When trigonal CoKS2 (space group P-3m1, #164) is calculated with r²SCAN+SOC, the r2SCAN+SOC band gap is 1.32 eV.